Calculated properties

Q: What does r2SCAN+rVV10//rev-vdW-DF2 give for the splitting of adsorbed CN into C and N adatoms on Co/Si-terminated CoSi(100) (remark: the same calculation in rev-vdW-DF2 missed its lab check; the slab's lower magnetic state isn't used)?
A: The activation barrier relative to the adsorbed reactant is 2.36 eV.

Q: What does rev-vdW-DF2 give for loss of a C atom from CH3C(C)C(CC)CHCHCC* to the Ru(0001) surface, leaving CH3C(C)C(C)CHCHCC* + C* (remark: this method missed its lab check)?
A: The activation barrier relative to the adsorbed reactant is 1.05 eV.

Task: estimate the r2SCAN+rVV10//rev-vdW-DF2 result for the reaction CH3CH2CH* → CH3CH2C* + H* on Ir(211) (remark: the same calculation in rev-vdW-DF2 missed its lab check).
Answer: activation barrier relative to the adsorbed reactant 0.23 eV

Q: What does r2SCAN+rVV10//rev-vdW-DF2 give for the reaction Al(CH3)Br* → Al(CH3)* + Br* on Mo(110) (remark: the same calculation in rev-vdW-DF2 missed its lab check; a bond is so stretched that an adsorbate may be little more than its pieces)?
A: The activation barrier relative to the adsorbed reactant is 0.01 eV.

Q: What does rev-vdW-DF2 give for CCHCHCHCO* dissociation into CHCHCHC* and CO* on Rh(111) (remark: this method missed its lab check)?
A: The activation barrier relative to the adsorbed reactant is 0.70 eV.

Task: estimate the RPBE//rev-vdW-DF2 result for MoO2(ads) → MoO(ads) + O(ads) on hexagonal MoSi2(10-11) (Si termination).
Answer: activation barrier relative to the adsorbed reactant 0.92 eV

Q: What does RPBE//rev-vdW-DF2 give for SiH3Cl* → SiH3* + Cl* on the Si-terminated tetragonal WSi2(112) surface (remark: the reactant is unbound in this method, so this means little)?
A: The activation barrier relative to the adsorbed reactant is 0.45 eV.

Q: What does optB88-vdW//rev-vdW-DF2 give for *COOH → *CO2 + *H on theta-CuAl2(001) (Al-terminated) (remark: the same calculation in rev-vdW-DF2 missed its lab check)?
A: The activation barrier relative to the adsorbed reactant is 0.83 eV.

Task: estimate the RPBE//rev-vdW-DF2 result for the reaction Al(C2H5)(EtCp)* → Al(C2H5)* + (EtCp)* on Al/Co-terminated CoAl(110) (remark: the program warned about an electronic state; the saddle has no imaginary mode on a rigid slab).
Answer: activation barrier relative to the adsorbed reactant 0.22 eV

Q: What does r2SCAN+rVV10//rev-vdW-DF2 give for CH3NH* dissociation to CH2NH* and H* on the Mo/N termination of β-Mo2N(001) (remark: the same calculation in rev-vdW-DF2 missed its lab check)?
A: The activation barrier relative to the adsorbed reactant is 0.74 eV.

Q: What does optB88-vdW//rev-vdW-DF2 give for the reaction Ta(CH3O)(NH)* → Ta(CH3O)N* + H* on N-terminated ε-TaN(10-11) (remark: the same calculation in rev-vdW-DF2 missed its lab check)?
A: The activation barrier relative to the adsorbed reactant is 0.82 eV.

Task: estimate the RPBE//rev-vdW-DF2 result for the reaction SiHN(C(CH3)(NCH(CH3)2))(CH(CH3)2)* → iPr-amd* + SiH* on Ni/Si-terminated NiSi(010) (axes b < a < c) (iPr-amd: N,N'-diisopropylacetamidinate).
Answer: activation barrier relative to the adsorbed reactant 0.09 eV

Task: estimate the optB88-vdW//rev-vdW-DF2 result for the reaction COH(a) → CO(a) + H(a) on PtSi(011), Si termination, b < a < c axis convention (remark: the same calculation in rev-vdW-DF2 missed its lab check; the surface itself rearranges).
Answer: activation barrier relative to the adsorbed reactant 0.57 eV

Task: estimate the r2SCAN+rVV10//rev-vdW-DF2 result for the reaction Ti(N(CH3)2)4* → Ti(CH3NCH2)(N(CH3)2)3* + H* on Al-terminated Al3Ti(110) (remark: the same calculation in rev-vdW-DF2 missed its lab check; the barrier may be too low, as DFT didn't follow the whole path).
Answer: activation barrier relative to the adsorbed reactant 1.39 eV and ETS − E(gas-phase reactant) -0.31 eV

Task: estimate the r2SCAN+rVV10//rev-vdW-DF2 result for the reaction Al(iPr-amd)(CH3)* → Al(iPr-amd)* + CH3* on Al/Ni-terminated NiAl(110) (iPr-amd: N,N'-diisopropylacetamidinate) (remark: the same calculation in rev-vdW-DF2 missed its lab check).
Answer: activation barrier relative to the adsorbed reactant 0.62 eV

Q: What does rev-vdW-DF2 give for the decomposition of chemisorbed or physisorbed CH3CH2CHC to surface-bound CH3CHCHC and H on Al/Ir-terminated IrAl(110) (remark: this method missed its lab check)?
A: The activation barrier relative to the adsorbed reactant is 0.63 eV.

Q: What does rev-vdW-DF2 give for the reaction CH3C(CH)CH* → CH3CCH* + CH* on W(110) (remark: this method missed its lab check)?
A: The activation barrier relative to the adsorbed reactant is 0.15 eV.

Task: estimate the optB88-vdW//rev-vdW-DF2 result for the decomposition of chemisorbed or physisorbed HCN to surface-bound CN and H on Al/Rh-terminated RhAl(110) (remark: the same calculation in rev-vdW-DF2 missed its lab check).
Answer: activation barrier relative to the adsorbed reactant 0.83 eV and ETS − E(gas-phase reactant) -0.37 eV

Q: What does r2SCAN+rVV10//rev-vdW-DF2 give for the cleavage of adsorbed CH3CH2CH2CH3 into adsorbed CH3CH2CH2CH2 and one H adatom on the Si-terminated (021) face of TiSi2 in the C49 structure (lattice constants ordered a < c < b) (remark: the same calculation in rev-vdW-DF2 missed its lab check)?
A: The activation barrier relative to the adsorbed reactant is 1.64 eV and the ETS − E(gas-phase reactant) is 1.29 eV.

Q: What does RPBE//rev-vdW-DF2 give for the reaction AlH2(dmap)* → AlH(dmap)* + H* on Cu(111) (dmap: 1-dimethylamino-2-propoxide)?
A: The activation barrier relative to the adsorbed reactant is 0.05 eV and the ETS − E(gas-phase reactant) is -0.52 eV.

Task: estimate the optB88-vdW//rev-vdW-DF2 result for the *SiHN(C(CH3)(NCH(CH3)2))(CH(CH3)2) → *SiN(C(CH3)(NCH(CH3)2))(CH(CH3)2) + *H step on cobalt (0001) (remark: the same calculation in rev-vdW-DF2 missed its lab check).
Answer: activation barrier relative to the adsorbed reactant 0.62 eV